[HSE06+D3(BJ)//r2SCAN+rVV10] Al_2 cluster on the clean GaN(10-10) surface, lowest-energy structure found, unreacted with the surface (remark: the same calculation in r2SCAN+rVV10 missed its lab check): binding energy per atom against isolated adatoms (positive if bound) = 0.33 eV, energy to detach one atom as an isolated adatom = 0.66 eV, binding energy per atom against free atoms (positive if bound) = 3.37 eV
[r²SCAN] amorphous In-Ga oxide (In:Ga = 1:2), O atom (bonded to 2 In and 2 Ga; 2.76 Å from the defect) at interstitial H (charge -1; as H on metal; nearest metals In at 1.8 Å, Ga at 1.9 Å, Ga at 3.2 Å, In at 3.3 Å and Ga at 3.7 Å) (remark: such values missed their lab check; a learned potential made the glass; usually not the lowest form at this charge): quadrupole coupling C_Q of ¹⁷O = -2.09 MHz, field-gradient asymmetry η = 0.31
[rev-vdW-DF2//r2SCAN+rVV10] Si(111), with one H on each top Si atom, after replacing 7.8 H per nm² by Br, reaction H(surface) + 1/2 Br2(g) → Br(surface) + 1/2 H2(g), 1.15 nm² cell (remark: r2SCAN+rVV10 missed its lab check on metals): mean reaction energy (from zero up to this coverage) = -1.27 eV
[ωB97M-V/SMD//B3LYP-D4] aqueous oxidation of the Si-B bond of SiH2(OH)-BH3⁻ (a cluster model of boron-doped silicon) by H2O2, oxidation in a single elementary step, 1 molar etchant, 3 more waters included explicitly (remark: this method missed its lab check; B3LYP-D4 and ωB97M-V disagree, so the saddle may be misplaced; probably too high, as this functional overestimates saddles with a long O-O bond): Gibbs energy barrier at 25 °C (largest rise from the reactants or any minimum reached first) = 143.8 kJ/mol, log10 of the Eyring rate per bond in s⁻¹ (25 °C, 1 mol/L of etchant) = -12.4, log10 of the second-order Eyring rate constant per bond in L mol⁻¹ s⁻¹ (25 °C, dilute limit) = -12.4
[HSE06 ΔSCF on r2SCAN+rVV10 geometries] dehydrated amorphous SiO2 with strained, exposed Si sites and 1.4 free OH/nm², surface O atom (bonded to Si, and to Hf of the adsorbate; 0.2 Å below the adsorbate-free surface's top heavy atom; one of 2 alike) beside reacted HfF4 (split into F2Hf (on O) and 2 × F (on Si)), 0.69 nm⁻² coverage (remark: its lab check passed, but had no case like this; one small patch, and a learned potential made the glass; the surface is metastable, as it has a lower form; other products may be lower): core-level O 1s binding energy (from the vacuum level of the adsorbate-free surface, calibrated to one measured line) = 537.18 eV, core-level O 1s binding-energy shift (relative to the substrate's own line) = -0.98 eV
[transition-state theory with Eckart tunneling on ωB97M-V//ωB97X-D3(BJ)] gas-phase reaction MoOCl4 + Si(NH2)(OSiH3)3 → MoO(NHSi(OSiH3)3)Cl3 + HCl, second reactant: a molecular model of an amino group on oxide; surface modeled: silicon oxynitride (remark: not checked against measurements): log10 of the rate constant in cm³ molecule⁻¹ s⁻¹ (100 °C, high-pressure limit) = -19.8, log10 of the rate constant in cm³ molecule⁻¹ s⁻¹ (200 °C, high-pressure limit) = -19.2, log10 of the rate constant in cm³ molecule⁻¹ s⁻¹ (300 °C, high-pressure limit) = -18.9, log10 of the rate constant in cm³ molecule⁻¹ s⁻¹ (400 °C, high-pressure limit) = -18.6
[G0W0@r2SCAN + r2SCAN+rVV10 relaxation energies] In3AlAs4 (P-43m), Ru on Al's site, an ordered alloy (remark: spin-orbit coupling matters here, and is left out; less sure for a partly filled d or f shell; not converged with the cell's size; not checked against measurements): transition level above valence band (+1/0) = 0.91 eV
[r2SCAN+rVV10//PBE0-D3(BJ)] the gas-phase reaction MoOBr → MoO + Br (remark: not checked against measurements): reaction enthalpy at 298 K = 405.7 kJ/mol
[RPBE] diffusion of the Sc self-interstitial along the Σ11 (113)[1-10] symmetric tilt grain boundary in L12 Al3Sc (remark: not checked against measurements; a path might leave an antisite behind): migration barrier (along [1-10]) = 1.43 eV
[rev-vdW-DF2] Si2Cl6 adsorbed on Si-terminated C49-TiSi2(021) (axes a < c < b) (remark: this method missed its lab check): adsorption energy (negative if bound) = -0.48 eV, formation energy (against HCl(g), SiH4(g) and H2(g)) = -5.23 eV
[HSE06 on r2SCAN geometries] In2O3 (amorphous), H atom (of a hydroxyl; nearest O at 0.970 and 1.93 Å; its O has In at 2.23 Å (which has 6 O), In at 2.28 Å (6 O), In at 2.38 Å (6 O), In at 2.58 Å (6 O)) at interstitial H (charge +1; as a hydroxyl; nearest metals In at 2.5 Å, In at 2.5 Å, In at 2.6 Å, In at 2.7 Å and In at 2.8 Å) (remark: such values missed their lab check, which had only other elements; a learned potential made the glass): quadrupole coupling C_Q of ²H = 0.277 MHz, field-gradient asymmetry η = 0.02
[r2SCAN with a full core hole] amorphous In-Zn oxide (In:Zn = 1:3), O atom (neighbours Zn at 1.90 Å (which has 4 O), Zn at 1.98 Å (4 O), In at 2.13 Å (5 O), In at 2.57 Å (6 O)), defect-free, quenched sample 3, 1 eV broadening, energy scale calibrated to ZnO's measured peak (remark: not checked against measurements; a learned potential made the glass): peak cross-section of the O K-edge absorption (1st of 2 peaks) = 1.07 Mb, peak cross-section of the O K-edge absorption (2nd of 2 peaks) = 0.49 Mb
[LAK ΔSCF on r2SCAN geometries] a-ZrO2 between two TiN(001) contacts (5.2 extra O/nm²), added O atom (bonded to 2 Ti at 1.86 to 2.08 Å and 1 Zr at 1.99 Å; 1.7 Å into the amorphous ZrO2 from the electrode's outer plane) at interstitial O (1.7 Å into the amorphous ZrO2 from the electrode's outer plane) in a stack (remark: atoms' shifts narrowly missed their lab check; one small model of the interface; includes a wider rearrangement of the stack; atoms move off their sites; the shift's zero is unsure by a few tenths of an eV): core-level O 1s binding-energy shift (relative to the mean line 3 to 5.5 Å from the metal in the amorphous ZrO2 without the defect) = -0.40 eV
[r2SCAN+rVV10] bare monoclinic ZrO2(-111), etch step PF3(g) → F (on 1 Zr) + PF2 (on 1 O and 2 Zr) (PF3 breaking its P-F bond), 1.33 nm² cell: zero-point correction to the reaction energy (from the separated reactants to the product) = 0.03 eV
[DFT-LDA] Mg-Si co-doped wurtzite GaN with 8.33% Mg and 8.33% Si on the cation sites, (0001) epitaxial film, 0% biaxial strain, alloy modeled by one Ga40Mg4Si4N48 SQS (remark: not checked against measurements): static permittivity perpendicular to c (at fixed strain) = 9.78, static permittivity along c (at fixed strain) = 10.81
[HSE] amorphous In-Ga-Zn oxide (In:Ga:Zn = 3:2:1), O vacancy holding one H (charge 0; as H on metal; the missing O was bonded to 1 In, 2 Ga and 1 Zn; nearest metals In at 1.8 Å, Ga at 2.0 Å, Zn at 2.2 Å, Ga at 2.5 Å and Ga at 3.5 Å) (remark: not checked against measurements; a learned potential made the glass; it may ionize in a larger cell): energy relative to the mean of the two neighbouring charge states (positive if this form is never stable) = 0.89 eV
[GGA-PBEsol] baddeleyite-type (P21/c) ZrO2 with Ge substituting 6.25% of the cations and uncompensated vacancies on 3.12% of the O sites, unstressed, disorder represented by a single Zr30Ge2O62 quasirandom cell (remark: not checked against measurements): shortest edge of the pseudocubic cell = 5.131 Å, middle edge of the pseudocubic cell = 5.196 Å, longest edge of the pseudocubic cell = 5.314 Å
[LAK on r2SCAN geometries] InGaZnO4 (amorphous), In atom (neighbours O at 2.13, 2.17, 2.18, 2.25, 2.32 and 2.50 Å; nearest metal Zn at 3.06 Å; 4.35 Å from the defect) at an O vacancy (charge +1; the missing O was bonded to 1 In, 1 Ga and 2 Zn; nearest metals Zn at 1.6 Å, Ga at 1.9 Å, Zn at 2.3 Å, In at 3.0 Å and Ga at 3.2 Å) (remark: not checked against measurements; a learned potential made the glass; the structure isn't a minimum in HSE06; the isotropic part lacks core polarization; this form is never the stable one in HSE06): isotropic ¹¹⁵In hyperfine coupling = 49.7 MHz, principal ¹¹⁵In hyperfine value (smallest in size) = 49.2 MHz, principal ¹¹⁵In hyperfine value (middle in size) = 49.4 MHz, principal ¹¹⁵In hyperfine value (largest in size) = 50.6 MHz
[scalar-relativistic LDA] isolated neutral Ga–Rh diatomic system, lowest electronic state found, relative to the separated-atom limit (remark: not checked against measurements): interaction energy (0.7 Å apart) = 619.0 eV, interaction energy (0.8 Å apart) = 370.9 eV, interaction energy (0.9 Å apart) = 230.0 eV, interaction energy (1 Å apart) = 143.8 eV, interaction energy (1.1 Å apart) = 89.52 eV, interaction energy (1.2 Å apart) = 54.73 eV
[RPBE on r2SCAN geometries] pentatitanium trisilicide (P63/mcm), W diffusing by the vacancy mechanism, substitutional on the Ti site, paired with a Ti vacancy, chemical potentials limited by the elemental phases or spontaneous vacancy formation, competing compounds neglected (remark: the same calculation in r2SCAN missed its lab check; diffusion in real samples may be far faster): activation energy of diffusion with equilibrium vacancies (Ti-rich) = 5.53 eV, activation energy of diffusion with equilibrium vacancies (Si-rich) = 4.33 eV
[DFT-LDA] wurtzite-type BeO, stress-free, single domain (remark: not checked against measurements): piezoelectric constant d33 = 1.1 pm/V, piezoelectric constant d31 = -0.6 pm/V, piezoelectric constant d15 = -0.8 pm/V, piezoelectric constant d33,f of a clamped film (along c) = 0.89 pm/V
[r2SCAN+rVV10] bare tungsten(110), reaction HfCp(NMe2)3 → C11H22HfN3* + H* (by C-H scission; HfCp(NMe2)3 = (cyclopentadienyl)tris(dimethylamido)hafnium) at a full inhibitor layer of benzenethiol (bound by PhSH → C6H5* + S* + ½ H2; 2.0 per nm²), 1.48 nm² surface unit cell: Bader charge of the reacting W atom at the transition state = 0.10 e, Bader charge of the reacting C atom at the transition state = 0.51 e, Bader charge of the reacting H atom at the transition state = -0.27 e
[PBE0-D3(BJ) on r2SCAN+rVV10 geometries] amorphous phase of Nb2O5, reaction Nb-O + H2O → Nb-OH + H-O of one molecule with one Nb-O bond, site selected as typical, Nb–O distance 1.91 Å, first shell of 5 O for the attacked Nb and 2 Nb for the leaving O, Nb–O–Nb = 151° (remark: barely checked against measurements; a learned potential made the glass; other bonds change too; probably about 0.2 eV too low, to judge by coupled cluster on molecules; the search is unsure in glasses with a metal; the attacked bond doesn't fully break): transition-state energy (relative to the free gas and the empty glass) = 0.76 eV
[RPBE//r2SCAN+rVV10] HfF4(100) with one added HfF4 unit, reaction Hf* + 4 F* + 2 Al(CH3)3(g) → HfF2(CH3)2(g) + 2 AlF(CH3)2(g) at the added Hf atom (originally bonded to 6 F), 1.52 nm² cell (remark: r2SCAN+rVV10 missed its lab check on which materials etch): overall reaction energy per atom removed = 0.31 eV